## (Ca, Nb):ZrO₂, antipolar orthorhombic Pbca, Ca/(all cations) = 6.25%, Nb/(all cations) = 12.5%, fully relaxed, single Zr₂₆Nb₄Ca₂O₆₄ SQS
HSE06 on r2SCAN+rVV10 geometries results
remark: not checked against measurements
highest filled level relative to the polar Pca21 phase's (aligned at the anions): 0.22 eV
lowest empty level relative to the polar Pca21 phase's (aligned at the anions): -0.17 eV

## monoclinic ZrO₂ of space group P21/c doped with Sc at a 6.25% cation-site fraction and H at a 3.12% anion-site fraction, fully relaxed, single Zr₃₀Sc₂O₆₂H₂ SQS
HSE06 on r2SCAN+rVV10 geometries results
remark: not checked against measurements
highest filled level relative to the polar Pca21 phase's (aligned at the anions): -0.09 eV
lowest empty level relative to the polar Pca21 phase's (aligned at the anions): -0.15 eV